An Ir dopant on a Zr site (Ir_Zr) in monoclinic zirconia (q = +3, S = 2, approximate C1 symmetry) was studied in HSE06 hybrid DFT, where its N↑ − N↓ summed over all Ir atoms equals 1.62 electrons, its N↑ − N↓ summed over all O atoms equals 2.40 electrons and its N↑ − N↓ summed over all Zr atoms equals -0.02 electrons.
Within DD-PBE0 on HSE06 geometries, interstitial Ir in beta-Si3N4 in P63/m (charge +1, spin 1, about S6 symmetry) is found to have a N↑ − N↓ summed over all Ir atoms of 1.57 electrons, a N↑ − N↓ summed over all N atoms of 0.43 electrons and a N↑ − N↓ summed over all Si atoms of 0.00 electrons.